| formula | symmetry | case | theory | work function [eV] |
|---|---|---|---|---|
| CoTe2 | P-3m1 | sheet, 3 layers | r2SCAN | 5.10 |
| (110) L10 CuNi surface | - | 3.5-Å-thick slab | LDA | 5.27 |
| W2Mo | - | (001) film, about 14 Å thick, with Ta for the outermost W | r2SCAN | 4.13 |
| (110) CoRhFe2 surface | No. 123 | 8.2-Å-thick slab | PW91 | 4.57 |